Simulation summary

Crystal	Symmetry	Method	Bulk modulus B0 [GPa]	observed
Zn2TlNaF6	Pmm2, No. 25	SevenNet-0 (machine-learned potential)	64	-
MoCrC2S2	P2/m	PET-OMat-S (machine-learned potential)	126	-
HgBa2TeO6	Fm-3m, No. 225	DFT (PBEsol)	119	-
Nb2TaTiN4	P3m1, No. 156	PET-MAD-S 1.6 (machine-learned potential)	248	-
TiWV2	Fm-3m, No. 225	DFT (PBEsol)	203	-
zincblende silicon carbide	-	Tersoff (force field)	224	bulk modulus = 224 GPa (β (cubic))
GaAs	P63/mmc	DFT (PBE)	71	GaAs (zincblende, F-43m): bulk modulus = 74.8 GPa
diamond-cubic Ge	Fd-3m	PET-OMAD-S (machine-learned potential)	64	bulk modulus = 75 GPa (diamond, 300 K)